First-principles data

Q: What does EAM (force field) give for FeCoPd6 (P4/mmm, No. 123) (at 7.5 GPa)?
A: The volume is 13.5 Å³/atom.

Task: estimate the WC result for Au3Cu (Pm-3m).
Answer: mean Fermi velocity 8.289 10⁵ m/s